Computed values

crystal & symmetry & system & method & remark & result \\
\hline
Ti2CoNi2Si10 & R-3m & neutral V(Ni), 45-atom cell, from the pure elements & vdW-DF-cx & doubtful: it includes the strain energy of another functional's geometry & energy of formation 2.34 eV \\
LaIrSiN & P4/nmm & P(N), 1 in 8 & DFT-LDA & - & mean density of states in a window of roughly ±0.4 eV centred on E_F 0.307 states/eV per atom \\
InB3P2As2 & Amm2 & Se substituting for As, 1 in 18 & r2SCAN meta-GGA & - & a-axis length 3.510 Å; b-axis length 7.188 Å; cell length c 10.29 Å; avg. dopant–NN distance (3 neighbors) 2.249 Å; ΔV/V (per-atom volumes) 0.253 % \\
HgTeCl & - & neutral Cl vacancy in a sheet, 36-atom cell & DFT (PBEsol) & - & distance between the outermost atomic planes 3.396 Å; average outward displacement of the defect's nearest neighbors 0.563 Å; max. displacement of host atoms 0.634 Å \\
La3IrPt2 & C2/m & Ag(Pt) (site 2 of 2), 1 in 12 & HSE06 hybrid DFT & doubtful: it includes the strain energy of another functional's geometry & ΔE_sub 2.33 eV \\
Sc3Rh4Ga & R-3m & - & DFT (PBEsol) & doubtful: the average over energy may be far from the value at the Fermi level itself, and can even change the other way & mean density of states in a window of roughly ±0.4 eV centred on E_F 0.329 states/eV per atom \\
PdNi2Au3Sn6 & P-3m1 & (10-10) surface, 10.7 Å film & HSEsol & doubtful: it includes the strain energy of another functional's geometry & E_surf 1.03 J m-2 \\
Cu4Zn2SnGeSeS3Te4 & Cm & - & r2SCAN meta-GGA & - & formation energy from the elements -0.34 eV atom⁻¹ \\
Y3AlN & Cmcm & (110) surface, 6.8 Å film & DFT (PBEsol) & - & mean density of states in a window of roughly ±0.4 eV centred on E_F 0.870 states/eV per atom \\
Cu3Sc2InO6 & C2/m & - & optPBE-vdW & - & theoretical VBM–CBM gap 1.74 eV \\
TaCo & Cmcm & (010) surface, 8.3 Å film & EAM (force field) & - & E_surf 2.18 J m-2 \\
Cd4HgTe5 & I-4m2 & - & BEEF-vdW & doubtful: it includes the strain energy of another functional's geometry & formation energy from the elements -0.35 eV atom⁻¹ \\